First-principles data

* adsorbate-free Au(111) surface, ordered monolayer of the amine C18H39N (R-NH2 → RNH2*, R = octadecyl), surface density 4.58 molecules per nm², 1 in each cell: r2SCAN+rVV10 on rev-vdW-DF2 geometries (remark: this kind of calculation missed its lab check; such changes were mostly too negative; without the herringbone reconstruction) coating-induced work function change -2.62 eV
* adsorbate-free Re(0001) surface, ordered monolayer of the carboxylic acid C9H18O2 (R-COOH → RCOO* + ½ H2, R = octyl), surface density 4.36 molecules per nm², 2 in each cell: optB88-vdW on rev-vdW-DF2 geometries (remark: this kind of calculation missed its lab check; such changes were mostly too negative; noisy by about 0.05 eV) coating-induced work function change -1.75 eV
* adsorbate-free Al(111) surface, ordered monolayer of the alkyne C8H6 (R-C≡CH → RCC* + ½ H2, R = phenyl), surface density 3.63 molecules per nm², 1 in each cell: BEEF-vdW on rev-vdW-DF2 geometries (remark: this kind of calculation missed its lab check; such changes were mostly too negative; a thicker slab binds a little more weakly) coating-induced work function change -0.95 eV
* adsorbate-free Ag(111) surface, ordered monolayer of the alkyne C8H6 (R-C≡CH → RCC* + ½ H2, R = phenyl), surface density 4.63 molecules per nm², 2 in each cell: optB88-vdW on rev-vdW-DF2 geometries (remark: this kind of calculation missed its lab check; such changes were mostly too negative; noisy by about 0.05 eV) coating-induced work function change -1.47 eV
* bare Cu(110), ordered monolayer of the phosphonic acid C18H39O3P (R-PO(OH)2 → RPO3H* + ½ H2, R = octadecyl), 4.46 molecules per nm², 2 per cell: r2SCAN+rVV10 on rev-vdW-DF2 geometries (remark: this kind of calculation missed its lab check; such changes were mostly too negative; a thicker slab binds a little more weakly) coating-induced work function change -0.44 eV
* pristine RuO2(110), ordered monolayer of the carboxylic acid C19H38O2 (R-COOH → RCOO* + H*, R = octadecyl, H* on a surface anion), surface density 3.4 molecules per nm², 2 in each cell: rev-vdW-DF2 (remark: this kind of calculation missed its lab check; r2SCAN+rVV10's magnetism here may be an artefact; such changes were mostly too negative; without spin, though the layer may be magnetic) coating-induced work function change -0.87 eV
* bare Ga2O3(010) in its β phase, ordered monolayer of the phosphonic acid C10H6F17O3P (R-PO(OH)2 → RPO3H* + H*, R = 1H,1H,2H,2H-perfluorodecyl, H* on a surface anion), surface density 2.91 molecules per nm², 2 in each cell: BEEF-vdW on rev-vdW-DF2 geometries (remark: this kind of calculation missed its lab check; such changes were mostly too negative; protons moved, so the layer isn't quite the equation's product; includes a rearrangement of the surface) work function shift ΔΦ on coating (vacuum-level step, excluding band bending) 0.74 eV
* pristine GaN(10-10), ordered monolayer of the phosphonic acid C4H11O3P (R-PO(OH)2 → RPO3H* + H*, R = butyl, H* on a surface anion), surface density 4.06 molecules per nm², 2 in each cell: BEEF-vdW on rev-vdW-DF2 geometries (remark: this kind of calculation missed its lab check; such changes were mostly too negative; protons moved, so the layer isn't quite the equation's product) work function shift ΔΦ on coating (vacuum-level step, excluding band bending) 0.60 eV
* adsorbate-free anatase TiO2(101), ordered monolayer of the phosphonic acid C11H26NO3P (R-PO(OH)2 → RPO3H* + H*, R = 11-aminoundecyl, H* on a surface anion), surface density 5.17 molecules per nm², 2 in each cell: optB88-vdW on rev-vdW-DF2 geometries (remark: this kind of calculation missed its lab check; such changes were mostly too negative; protons moved, so the layer isn't quite the equation's product) work function shift ΔΦ on coating (vacuum-level step, excluding band bending) -1.82 eV
* bare WC(0001), ending in W, ordered monolayer of the phosphonic acid C6H7O3P (R-PO(OH)2 → RPO3H* + ½ H2, R = phenyl), 3.9 molecules per nm², 2 per cell: optB88-vdW on rev-vdW-DF2 geometries (remark: this kind of calculation missed its lab check; such changes were mostly too negative; noisy by about 0.05 eV) coating-induced work function change -2.81 eV
* bare Ta(110), ordered monolayer of the amine C6H7N (R-NH2 → RNH2*, R = phenyl), 4.35 molecules per nm², 2 per cell: rev-vdW-DF2 (remark: this kind of calculation missed its lab check; such changes were mostly too negative; not every molecule is bonded to the surface; a ring has leant over, and binds through its carbons) coating-induced work function change -1.74 eV
* bare Ru(0001), ordered monolayer of the amine C18H39N (R-NH2 → RNH2*, R = octadecyl), 4.54 molecules per nm², 2 per cell: rev-vdW-DF2 (remark: this kind of calculation missed its lab check; such changes were mostly too negative) coating-induced work function change -3.03 eV
* bare NiAl(110), ordered monolayer of the thiol C11H25NS (R-SH → RS* + ½ H2, R = 11-aminoundecyl), 3.46 molecules per nm², 2 per cell: optB88-vdW on rev-vdW-DF2 geometries (remark: this kind of calculation missed its lab check; such changes were mostly too negative; noisy by about 0.05 eV) coating-induced work function change -1.79 eV
* adsorbate-free Nb(110) surface, ordered monolayer of the carboxylic acid C19H38O2 (R-COOH → RCOO* + ½ H2, R = octadecyl), surface density 4.34 molecules per nm², 1 in each cell: BEEF-vdW on rev-vdW-DF2 geometries (remark: this kind of calculation missed its lab check; such changes were mostly too negative; a carboxylate has bent over, and binds through its carbon too) coating-induced work function change -1.08 eV
* adsorbate-free Ni(111) surface, ordered monolayer of the thiol C8H18S (R-SH → RS* + ½ H2, R = octyl), surface density 3.85 molecules per nm², 1 in each cell: BEEF-vdW on rev-vdW-DF2 geometries (remark: this kind of calculation missed its lab check; such changes were mostly too negative) coating-induced work function change -1.19 eV
* bare TiC(100), ordered monolayer of the amine C12H27N (R-NH2 → RNH2*, R = dodecyl), 5.36 molecules per nm², 1 per cell: rev-vdW-DF2 (remark: this kind of calculation missed its lab check; such changes were mostly too negative) coating-induced work function change -2.58 eV
* pristine AlN(10-10), ordered monolayer of the phosphonic acid C6H7O3P (R-PO(OH)2 → RPO3H* + H*, R = phenyl, H* on a surface anion), surface density 2.59 molecules per nm², 2 in each cell: optB88-vdW on rev-vdW-DF2 geometries (remark: this kind of calculation missed its lab check; such changes were mostly too negative; protons moved, so the layer isn't quite the equation's product) work function shift ΔΦ on coating (vacuum-level step, excluding band bending) 0.58 eV
* bare tetragonal SrTiO3(001), TiO2-ended, ordered monolayer of the carboxylic acid C7H6O2 (R-COOH → RCOO* + H*, R = phenyl, H* on a surface anion), surface density 4.95 molecules per nm², 3 in each cell: r2SCAN+rVV10 on rev-vdW-DF2 geometries (remark: this kind of calculation missed its lab check; such changes were mostly too negative) work function shift ΔΦ on coating (vacuum-level step, excluding band bending) -1.05 eV
* adsorbate-free Rh(111) surface, ordered monolayer of the phosphonic acid C12H11O3P (R-PO(OH)2 → RPO3H* + ½ H2, R = biphenyl-4-yl), surface density 4.02 molecules per nm², 2 in each cell: r2SCAN+rVV10 on rev-vdW-DF2 geometries (remark: this kind of calculation missed its lab check; such changes were mostly too negative) coating-induced work function change -1.63 eV
* uncovered (0001) surface of the hexagonal phase of La2O3, ordered monolayer of the thiol C6H6S (R-SH → RS* + H*, R = phenyl, H* on a surface anion), surface density 2.99 molecules per nm², 2 in each cell: optB88-vdW on rev-vdW-DF2 geometries (remark: this kind of calculation missed its lab check; such changes were mostly too negative; includes a rearrangement of the surface) work function shift ΔΦ on coating (vacuum-level step, excluding band bending) 0.24 eV
* bare rutile SnO2(110), ordered monolayer of the alcohol C8H18O (R-OH → RO* + H*, R = octyl, H* on a surface anion), 3.11 molecules per nm², 2 per cell: r2SCAN+rVV10 on rev-vdW-DF2 geometries (remark: this kind of calculation missed its lab check; sensitive to the slab's thickness; such changes were mostly too negative) work function shift ΔΦ on coating (vacuum-level step, excluding band bending) -1.25 eV
* unpassivated (110) face of rutile-structured GeO2, ordered monolayer of the phosphonic acid C8H19O3P (R-PO(OH)2 → RPO3H* + H*, R = octyl, H* on a surface anion), surface density 2.8 molecules per nm², 1 in each cell: rev-vdW-DF2 (remark: this kind of calculation missed its lab check; sensitive to the slab's thickness; such changes were mostly too negative) work function shift ΔΦ on coating (vacuum-level step, excluding band bending) -2.38 eV
* 4H-SiC(0001), with one OH on each top Si atom, ordered monolayer of the aminosilane C12H29NSi (O-H* + R-SiMe2(NMe2) → O-SiMe2R* + HNMe2, R = octyl), 3.05 molecules per nm², 1 per cell: r2SCAN+rVV10 on rev-vdW-DF2 geometries (remark: this kind of calculation missed its lab check; on the hexagonally stacked one of this polytype's two terraces; such changes were mostly too negative; the uncoated slab has two close forms, which differ in work function) work function shift ΔΦ on coating (vacuum-level step, excluding band bending) -0.05 eV
* adsorbate-free W(110) surface, ordered monolayer of the carboxylic acid C11H5F17O2 (R-COOH → RCOO* + ½ H2, R = 1H,1H,2H,2H-perfluorodecyl), surface density 2.83 molecules per nm², 1 in each cell: rev-vdW-DF2 (remark: this kind of calculation missed its lab check; such changes were mostly too negative; a carboxylate has bent over, and binds through its carbon too) coating-induced work function change 0.53 eV
* adsorbate-free Ir(111) surface, ordered monolayer of the phosphonic acid C7H9O3P (R-PO(OH)2 → RPO3H* + ½ H2, R = benzyl), surface density 4.49 molecules per nm², 2 in each cell: BEEF-vdW on rev-vdW-DF2 geometries (remark: this kind of calculation missed its lab check; such changes were mostly too negative) coating-induced work function change -2.02 eV
* bare CoSi2(111), ending in a Si-Co-Si trilayer, ordered monolayer of the thiol C6H6S (R-SH → RS* + ½ H2, R = phenyl), surface density 3.28 molecules per nm², 2 in each cell: BEEF-vdW on rev-vdW-DF2 geometries (remark: this kind of calculation missed its lab check; such changes were mostly too negative) coating-induced work function change -1.43 eV
* pristine RuAl(110), ordered monolayer of the thiol C12H26S (R-SH → RS* + ½ H2, R = dodecyl), surface density 3.99 molecules per nm², 1 in each cell: rev-vdW-DF2 (remark: this kind of calculation missed its lab check; r2SCAN+rVV10's magnetism here may be an artefact; such changes were mostly too negative) coating-induced work function change -1.25 eV
* wurtzite ZnO, clean (10-10) surface, ordered monolayer of the sulfonic acid C6H6O3S (R-SO3H → RSO3* + H*, R = phenyl, H* on a surface anion), surface density 3.98 molecules per nm², 2 in each cell: rev-vdW-DF2 (remark: this kind of calculation missed its lab check; such changes were mostly too negative) work function shift ΔΦ on coating (vacuum-level step, excluding band bending) -0.80 eV
* bare ZrN(100), ordered monolayer of the thiol C6H6S (R-SH → RS* + ½ H2, R = phenyl), 3.82 molecules per nm², 2 per cell: BEEF-vdW on rev-vdW-DF2 geometries (remark: this kind of calculation missed its lab check; such changes were mostly too negative) coating-induced work function change 1.05 eV